RPBE//rev-vdW-DF2 run on reaction 2 MoOF4(g) + 3/4 Si2H6(g) → Mo(s) + MoO2F2(g) + 3/2 SiF4(g) + 9/4 H2(g) (remark: this method missed its lab check, putting depositions too far uphill) finished: electronic energy change of the reaction, ΔE = -5.23 eV, reaction free energy at 200 °C with each gas at 1 bar = -6.23 eV, reaction free energy at 300 °C with each gas at 1 bar = -6.42 eV, reaction free energy at 400 °C with each gas at 1 bar = -6.62 eV